Calculated properties

1. 3C-SiC (F-43m) with P on 3.7% of the Si sites (1.8×10²¹ cm⁻³), periodic array of neutral dopants, at the undoped r2SCAN lattice, no spin-orbit coupling: HSE06 on r²SCAN geometries (remark: not checked against measurements) VBM shift upon doping, with host-core alignment -0.055 eV, spectral weight P_Km(k) of the valence band edge state 98 %, P contribution to the valence band maximum 0.8 %, E_C(doped) − E_C(undoped) with the host cores aligned -0.133 eV, remaining spectral weight at the bottom of the conduction band 99 %, atom-projected weight of P at the conduction band edge E_C 5.4 %